Calculated properties

1. SnHf2TiO8 [P3m1]: DFT (PBE) hole mass (harmonic mean over directions) 1.621 m_e
2. NbS2 [P6_3/mmc], isolated sheet, 2 layers thick: DFT (LDA) work function 6.35 eV
3. WMoO6 [Pm], isolated sheet, 2 layers thick: DFT (PBEsol) (remark: doubtful) electron affinity 8.08 eV
4. HfSn2Se6, isolated sheet: DFT (PBEsol) theoretical band gap 0.24 eV
5. B2 ScAg [Pm-3m], (110) surface, 14.6 Å film: DFT (PBE) mean distance to the nearest neighbour 2.915 Å, distance between the film's outermost nuclei 12.10 Å, shortest distance between two atoms 2.871 Å
6. WMoC (001) [P2_12_12], 18.1 Å thick film: DFT (PBE) (remark: doubtful: it includes the strain energy of another functional's geometry) surface energy 3.27 J/m²
7. Sc3AlN4 (11-20) [R-3m], 7.8 Å thick film: DFT (PBE) ionization potential 3.37 eV
8. Ga2SeS [P-6m2], Br dopant on a Se site (BrSe), site fraction 1/8: optB88-vdW (remark: doubtful: the moment doesn't fit the electron count, so bands are partly filled on this k-mesh) net spin moment of the cell 0.556 μB, largest spin moment on one atom 0.096 μB